HSE06 run on TaSi₂ in P3₁12, substitutional Be on the Si site (BeSi), 1 in 18 finished: ΔE_sub = 0.51 eV
r2SCAN run on Nb2Ir2In in P4/mbm finished: unit cell dimension a = 7.708 angstrom, c lattice constant = 2.939 angstrom
r2SCAN run on La₂Mg₅Ca in C2/m, neutral Mg vacancy defect (VMg) (next to 4 Ca and 8 Mg), 32-atom cell, from the pure elements finished: E_f = 1.62 eV
PBEsol run on Hf₂As in P4/nmm (remark: doubtful) finished: D(E) averaged from about 0.4 eV below to about 0.4 eV above EF = 0.534 states/eV per atom
HSE06 run on ordered In₀.₅Ga₀.₅As₀.₇₅Sb₀.₂₅ in Pmm2, neutral Ga vacancy defect (VGa) (next to 4 As), 32-atom cell finished: calculated width of the largest electronic gap close to EF = 0.495 eV, calculated E_LUMO − E_HOMO = 0.000 eV
HISS run on SnGa₂I₆ in R3, 2D sheet, 4 layers finished: IP = 6.42 eV
PBEsol+DMFT run on FeTlNa₂O₄ in P2/m finished: largest paramagnetic-state d-shell local moment at long times = 4.747 Bohr magnetons, maximum instantaneous local moment of a d shell = 4.770 Bohr magnetons
HSE06 run on MoSi2-type Ti2Pd in I4/mmm, Ag substituting for Pd, 1 in 9 finished: ΔE_sub = 1.72 eV
r2SCAN+rVV10 run on CoBa₂B₂O₆ (100) surface in C2/m, 4.2 Å film (remark: not the ground state) finished: IP = 3.22 eV
r2SCAN run on Co₆IrTi in P4/mmm, neutral Co vacancy defect (VCo) (next to 8 Co and 4 Ti), 32-atom cell (remark: doubtful) finished: D(E) averaged from about 0.4 eV below to about 0.4 eV above EF = 0.824 states/eV per atom, spin polarisation in the vicinity of the Fermi level = -52.86 %, total spin moment ms of the cell = 38.37 Bohr magnetons, maximum site-projected spin moment = 1.897 Bohr magnetons
LDA run on η2-CuAl in C2/m, substitutional Pd on the Cu site (PdCu) (site 2 of 3), 1 in 15 finished: D(E) averaged from about 0.4 eV below to about 0.4 eV above EF = 0.203 states/eV per atom
HISS run on Pb5CdS6 in C2/m, (010) surface, 6.2 Å film finished: calculated electronic band gap = 0.31 eV